| Formula | System | Theory | Remark | Change in adsorption energy from the clean surface (positive if weaker) [eV] |
|---|---|---|---|---|
| TiBr4 adsorbed on Al-terminated γ-TiAl(110) precovered with 6.6 C2H5 per nm² | 1.37 nm² surface supercell | RPBE//rev-vdW-DF2 | the same calculation in rev-vdW-DF2 missed its lab check on clean surfaces; the surface itself rearranges; may include the slab's own magnetism; the program warned about an electronic state; may include a further rebuilding of the surface; it binds differently on the clean surface | 1.41 |
| AlH3(N(CH3)3) adsorbed on Ir(111) precovered with 3.1 acac per nm² | 1.61 nm² cell, acac: acetylacetonate | r2SCAN+rVV10//rev-vdW-DF2 | the same calculation in rev-vdW-DF2 missed its lab check on clean surfaces; a bond is so stretched that an adsorbate may be little more than its pieces; the layer rearranges into a higher form than its reference, and a lower one may exist; an adsorbed state may be short-lived; it may split as it lands; the layer has a lower arrangement that the search missed; the search may have missed a lower arrangement of the layer; the clean surface's cell may differ in width | 1.17 |
| SiH₂I₂ adsorbed on an IrSi(011) slab (axes b < a < c), Si-terminated and precovered with 8.3 I per nm² | 1.57 nm² surface supercell | optB88-vdW//rev-vdW-DF2 | the same calculation in rev-vdW-DF2 missed its lab check on clean surfaces; an adsorbed state may be short-lived; it may split as it lands; it binds differently on the clean surface | 0.11 |
| adsorbed SiH₃SiH₂ on a CoSi(100) surface terminated by cobalt and silicon and already carrying 2.6 acetylacetonate ligands per square nanometer | 1.56 nm² cell, acac: acetylacetonate | r2SCAN+rVV10//rev-vdW-DF2 | the same calculation in rev-vdW-DF2 missed its lab check on clean surfaces; the slab's lower magnetic state isn't used; the clean surface's cell may differ in width | 1.90 |
| MoO₂Br₂/Mo₃Si(110) (Si termination, CH₃ precoverage 7.4 nm⁻²) | 1.35 nm² surface supercell | r2SCAN+rVV10//rev-vdW-DF2 | the same calculation in rev-vdW-DF2 missed its lab check on clean surfaces; the surface itself rearranges; the layer rearranges into a higher form than its reference, and a lower one may exist; it may split as it lands; the layer has a lower arrangement that the search missed | 2.80 |
| Ru(dmbd)(CO)3 adsorbed on Al-terminated RuAl(100) precovered with 22.3 Ru per nm² | 1.61 nm² cell, dmbd: 2,3-dimethylbutadiene | r2SCAN+rVV10//rev-vdW-DF2 | the same calculation in rev-vdW-DF2 missed its lab check on clean surfaces; may include the slab's own magnetism; an adsorbed state may be short-lived; it may split as it lands; the search may have missed a lower arrangement of the layer; it binds differently on the clean surface | -4.26 |
| SiCl₄ adsorbate on CoSi₂(111) (Si termination) precovered with diisopropylacetamidinate at 1.3 nm⁻² | 1.49 nm² cell, iPr-amd: N,N'-diisopropylacetamidinate | rev-vdW-DF2 | this method missed its lab check on clean surfaces; the clean surface's cell may differ in width | -0.06 |
| AlH(CH₃)₂ adsorbed on the I-precovered Al-terminated θ-CuAl₂(001) surface (6.8 I atoms/nm²) | 1.46 nm² surface supercell | optB88-vdW//rev-vdW-DF2 | the same calculation in rev-vdW-DF2 missed its lab check on clean surfaces; the surface itself rearranges; an adsorbed state may be short-lived; it binds differently on the clean surface | 0.37 |